HSE06 at r2SCAN's lattice gives F at an interstitial site in monoclinic HfO2 (q = -1, point group C1) a smallest bond length r(F–Hf) at the defect centre of 2.125 Å.